DFT results

formula	space group	case	method	remark	result
TiNiCu	I4mm	(110)-oriented surface, 4.4 Å thick layer	GGA-PBE	-	mean distance to the nearest neighbour 2.390 Å; distance between the film's outermost nuclei 2.210 Å; shortest distance between two atoms 2.351 Å
Li<sub>2</sub>AgAl	F-43m	(110)-oriented surface, 4.4 Å thick layer	PET-OMat-S (machine-learned potential)	-	surface energy 0.77 J/m2
α-HGaO<sub>2</sub>	-	(010)-oriented surface, 4.5 Å thick layer	MACE-MPA-0 (machine-learned potential)	-	surface energy 1.00 J/m2
ordered Ge<sub>2.5</sub>Si<sub>0.5</sub>N<sub>4</sub>	F-43m	neutral nitrogen vacancy (next to 3 Ge and 1 Si), 28-atom supercell, referenced to the pure elements	r²SCAN	doubtful: it includes the strain energy of another functional's geometry	formation energy 3.89 eV